Calculated properties

## Ba2Y2Bi2S(100) surface (space group No. 139), 5.2 Å thick film
HSE06 hybrid DFT results
remark: doubtful: it includes the strain energy of another functional's geometry
surface energy: 0.55 J/m²

## Au2Cu8Si, (100) slab, thickness: approx. 13 Å, indexing: ordered cell, substitution: Pt for outermost Au
DFT (PBEsol) results
mean distance to the nearest neighbour: 2.462 Å
height between the outermost atoms: 11.55 Å
distance from a replaced site to the nearest atom of the rest of the film: 2.479 Å

## La3GeN(100) surface (space group No. 127), 10.5 Å thick film
HSE06 hybrid DFT results
density of states within about 0.2 eV of the Fermi level: 0.634 states/eV per atom

## KBiSSe (space group No. 160), neutral S-on-Se antisite, 28-atom supercell
DD-RSH-CAM results
calculated widest gap near the Fermi level: 2.045 eV
calculated gap between filled and empty levels: 2.045 eV